{"formula": "alpha-SrSiO3", "sg": "C2/c", "case": "Ca substituting for Sr (site 2 of 2), 1 in 6", "xc": "r²SCAN", "substitutional energy [eV]": 0.18}
{"formula": "4Hc-TaSe2", "case": "Ti_Ta center (site 1 of 2), 1 in 16", "xc": "r2SCAN+D3(BJ)", "remark": "doubtful: the cells may differ in a second way, such as a distortion that only some of them made, so their differences needn't come from the stated change", "substitutional energy [eV]": -0.79}
{"formula": "Zr3AlC2 MAX phase", "case": "Ge_C center, 1 in 12", "xc": "GGA-PBEsol", "substitutional energy [eV]": 2.47}
{"formula": "monoclinic Zr3Pd2Zn7", "sg": "C2/m, #12", "case": "Y_Zr center (15-fold site), 1 in 9", "xc": "HSE", "substitutional energy [eV]": -0.22}
{"formula": "rhombohedral Ba2AgO6I", "sg": "R-3, #148", "case": "Te_I center, 1 in 4", "xc": "r²SCAN", "substitutional energy [eV]": -1.99}
{"formula": "zinc blende CdTe", "sg": "F-43m, #216", "case": "Zr_Cd center, 1 in 16", "xc": "GGA-PBEsol", "remark": "doubtful: it includes the strain energy of another functional's geometry", "substitutional energy [eV]": 1.04}
{"formula": "rhombohedral Ge3Te4", "sg": "R-3m, #166", "case": "Pb_Ge center (site 1 of 2), 1 in 12", "xc": "r2SCAN+rVV10", "substitutional energy [eV]": -0.22}
{"formula": "Ba3Ti2PbO9", "sg": "P-3m1", "case": "F substituting for O (next to 2 Ti), 1 in 18", "xc": "r²SCAN", "remark": "doubtful: it includes the strain energy of another functional's geometry", "substitutional energy [eV]": -1.06}
{"formula": "monoclinic ordered Cd0.375Zn0.625Te", "sg": "Cm, #8", "case": "Sb_Te center (site 6 of 8), 1 in 24", "xc": "r2SCAN+D4", "remark": "doubtful: it includes the strain energy of another functional's geometry", "substitutional energy [eV]": 1.66}
{"formula": "hexagonal ordered MoS0.5Te1.5", "sg": "P-6m2, #187", "case": "Nb_Mo center (site 1 of 3), 1 in 12", "xc": "BEEF-vdW", "substitutional energy [eV]": -1.41}
{"formula": "stannite Cu2CdGeSe4", "sg": "I-42m, #121", "case": "Sn_Cu center, 1 in 8", "xc": "GGA-PBEsol", "substitutional energy [eV]": 1.46}
{"formula": "Sc5SiTe5", "sg": "P-1", "case": "Se substituting for Te (site 3 of 3), 1 in 15", "xc": "GGA-PBEsol", "substitutional energy [eV]": -0.75}
{"formula": "monoclinic Cu2CoCrO4", "sg": "C2/m, #12", "case": "F_O center (next to 3 Co and 1 Cu), 1 in 16", "xc": "r²SCAN", "remark": "doubtful", "substitutional energy [eV]": 1.69}
{"formula": "orthorhombic ordered ZrW0.5Mo0.5S4", "sg": "Pmm2, #25", "case": "P_S center (next to 2 Mo and 1 Zr), 1 in 16", "xc": "DFT-LDA", "remark": "doubtful: it includes the strain energy of another functional's geometry", "substitutional energy [eV]": 1.94}
{"formula": "CaZn2P2", "sg": "P-3m1", "case": "Se substituting for P, 1 in 12", "xc": "GGA-PBEsol", "substitutional energy [eV]": 0.14}
{"formula": "rhombohedral Ca3Pt8In", "sg": "R3m, #160", "case": "Cd_In center, 1 in 4", "xc": "HSE", "remark": "doubtful: it includes the strain energy of another functional's geometry", "substitutional energy [eV]": 0.15}
{"formula": "monoclinic ScIn2Hf4N7", "sg": "C2/m, #12", "case": "Ge_In center, 1 in 4", "xc": "GGA-PBEsol", "substitutional energy [eV]": 0.24}
{"formula": "rhombohedral ordered Ba0.5Sr0.5Cl2", "sg": "R-3m, #166", "case": "I_Cl center (10-fold site), 1 in 16", "xc": "r²SCAN", "substitutional energy [eV]": 1.47}
{"formula": "orthorhombic SrCaMnSe3", "sg": "Cmcm, #63", "case": "Ag_Mn center, 1 in 6", "xc": "PET-OMat-S (machine-learned potential)", "remark": "not the ground state", "substitutional energy [eV]": 0.38}
{"formula": "trigonal ordered Ga1.5Al0.5NP", "sg": "P3m1, #156", "case": "Se_N center (next to 1 Al and 3 Ga), 1 in 8", "xc": "SevenNet-0+D3(BJ) (machine-learned potential)", "substitutional energy [eV]": -0.10}
{"formula": "K2Mg3SiP4", "sg": "C2", "case": "Sb substituting for Mg (site 1 of 3), 1 in 9", "xc": "r²SCAN", "substitutional energy [eV]": 3.95}
{"formula": "rhombohedral LaGaO3", "case": "Mo_Ga center, 1 in 8", "xc": "r²SCAN", "substitutional energy [eV]": 1.20}
{"formula": "MgTiTa", "sg": "P4/nmm", "case": "Mo substituting for Ta, 1 in 8", "xc": "MS1", "remark": "doubtful: it includes the strain energy of another functional's geometry", "substitutional energy [eV]": -0.31}
{"formula": "hexagonal ZrPtGe", "sg": "P63mc, #186", "case": "Al_Ge center, 1 in 12", "xc": "HSE", "substitutional energy [eV]": -0.35}